Computed values

A B interstitial (B_{i}) in tetragonal Nb4N3 in No. 139 (lowest-energy site, B coordinated by 6 Nb) was studied in r2SCAN, where its d_min(B-Nb) equals 2.18 Å and its shortest distance from B to any Nb site of the undistorted host lattice equals 2.07 Å.